{"compound": "monoclinic ZrO2", "space_group": "P21/c", "system": "osmium substituting for zirconium (Os_Zr), charge 0, spin 1, about C1 symmetry, nucleus: O with 3 Zr at 2.07 to 2.15 Å, 2.81 Å from the atom with the most spin", "method": "PBEsol on HSE06 geometries", "Fermi contact hyperfine coupling a_iso of ¹⁷O [MHz]": -7.60, "axial component of the ¹⁷O hyperfine tensor, (A∥ − A_iso)/2 [MHz]": -2.44, "¹⁷O nuclear quadrupole coupling e²Qq/h [MHz]": 1.39, "atomic spin population (Voronoi partitioning) [electrons]": 0.035}